Simulation summary

brookite titanium dioxide (Pbca, No. 61), (010) biaxial strain, ε = -1.6% by DFT-PBEsol → electron effective mass m* 1.67 m₀; vs expt.: unstrained TiO2 (anatase, I41/amd): electron mass 1 m_e (single crystal)
ordered InP0.25As0.25Sb0.5 (R3m, No. 160) by DFT-PBE → heat of formation -0.14 eV atom⁻¹